Calculated properties

Calculations on the reaction H2O(g) + C2H5* → OH* + C2H6(g) (exchange with a surface group; the molecule's H atom bonds to the surface group's C atom, and the rest of the molecule stays on the surface) at a surface Al atom on otherwise H-covered AlN(0001) (H on three top atoms in four, a neighbouring Al bears H, 1.00 nm² cell) with r2SCAN+rVV10 (remark: the surface rearranged as it relaxed; charges from the smooth valence density) yield an atoms-in-molecules (Bader) charge on the reacting aluminum in the activated complex of 2.38 e, an atoms-in-molecules (Bader) charge on the reacting carbon in the activated complex of -0.66 e, an atoms-in-molecules (Bader) charge on the reacting oxygen in the activated complex of -1.38 e and an atoms-in-molecules (Bader) charge on the reacting hydrogen in the activated complex of 0.39 e.